First-principles data

* amorphous SiO2 with 4.1 OH per nm², reaction O-H* + HfCl4 → O-HfCl3* + HCl at a full inhibitor layer of butyltrihydroxysilane (bound by Si(nBu)(OH)3 + H* → SiC4H11O2* + H2O; 2.8 per nm²), less one molecule per cell,, 1.45 nm² cell, gas at 10 Pa: transition-state theory on ωB97M-V//r2SCAN+rVV10 (remark: not checked against measurements; one patch of a glass that a learned potential made; the slab has a lower form; the top may be a constrained point on the way into the layer; with estimated vibrations) base-10 logarithm of the per-site net rate in s⁻¹ at 150 °C, assuming no competing reactions 4.1, base-10 logarithm of the per-site net rate in s⁻¹ at 250 °C, assuming no competing reactions 4.1, base-10 logarithm of the per-site net rate in s⁻¹ at 350 °C, assuming no competing reactions 4.1